Calculated properties

formula  symmetry  system  method  remark  result
AgSr₂O₄  I4/mmm, #139  -  HISS  -  lowest optical phonon at the zone centre (negative if imaginary) 92.93 cm⁻¹
In₃Na₂Br₂Cl₃  Cm, #8  -  r²SCANh+SOC  doubtful: it includes the strain energy of another functional's geometry  energy of mixing from Na2In3Br5 and Na2In3Cl5 in the C2/m structure 0.794 meV/atom
In2LuAlSe6  R3  -  DFT (PBEsol)  -  hole mass (harmonic mean over directions) 0.738 m_e; shear modulus (Hill average) 25.91 GPa; Young's modulus (Hill average) 69.00 GPa; elastic constant C11 106.3 GPa; elastic constant C12 54.99 GPa; elastic constant C13 47.70 GPa
CuPt-ordered Ga2AsSb  R3m  -  PET-OMAD-S (machine-learned potential)  -  volume 25.6 Å³ per atom
NiAg4Sn  C2/m  -  r2SCAN meta-GGA  -  mean distance from the Ni site to its 12 nearest neighbours 2.877 Å
GaGdO₃  R3c, #161  -  MACE-MPA-0 (machine-learned potential)  -  elastic Debye temperature 404.0 K
Cs₂SeI₄  I4/mmm, #139  +3% biaxial (001) strain at constant perpendicular cell length  PET-OMAD-S+D3(BJ) (machine-learned potential)  -  energy relative to the unstrained cell 5.874 meV/atom; mean in-plane stress, positive in tension 0.624 GPa
Rb2LiIrO6  Fm-3m  -  SCAN0  -  calculated smallest direct gap 1.933 eV; median energy of the optical transitions 3.571 eV
CuAuNi₂  P4/mmm, #123  -  PET-OMat-S (machine-learned potential)  without LO-TO splitting  top optical phonon 240 cm⁻¹
Ga₂Se₂Te  I4₁md, #109  (110) in-plane biaxial strain of -4.5%  TPSS  -  energy relative to the unstrained cell 15.73 meV/atom; mean in-plane stress, positive in tension -1.942 GPa
AlYLaAg  F4̄3m, #216  -  HSE06 hybrid DFT  -  calculated band gap 0.00 eV
K₂H₂SSe  Pm, #6  -  r2SCAN meta-GGA  -  mean distance from the K site to its 10 nearest neighbours 3.266 Å